DFT results

BEEF-vdW run on HfP₂Si₂Ta in P4mm, No. 99 finished: volume = 16 Å^3/atom
PET-OMat-S (machine-learned potential) run on Cs2Na3LiAs2 in Pm finished: volume = 33 Å^3/atom